According to PBEsol on HSE06 geometries, interstitial C in β-Si3N4 in P63/m (charge +3, spin 1/2, about Cs symmetry, nucleus: N with 3 Si at 1.72 to 1.75 Å, 2.61 Å from the atom with the most spin) has a ¹⁴N Fermi contact hyperfine constant of 4.22 MHz, a ¹⁴N anisotropic hyperfine constant b (A∥ = a + 2b) of 1.17 MHz, a ¹⁴N nuclear quadrupole coupling constant of -2.06 MHz and a spin density integrated over the atom's Voronoi cell of 0.023 electrons.

According to HSE06, a pair made of a Fe-on-Ga substitution and a Ga monovacancy (Fe_Ga–V_Ga) in wurtzite gallium nitride (charge -2, spin 3, about C1 symmetry, nucleus: N with 1 Fe at 1.84 Å and 2 Ga at 1.86 to 1.87 Å, 1.84 Å from the atom with the most spin) has a ¹⁴N Fermi contact hyperfine constant of 5.96 MHz, a ¹⁴N anisotropic hyperfine constant b (A∥ = a + 2b) of 1.21 MHz, a spin density integrated over the atom's Voronoi cell of 0.346 electrons, a l = 0 projected spin population in the atom's PAW sphere of 0.015 electrons and a N_p↑ − N_p↓ in the atom's PAW sphere of 0.219 electrons.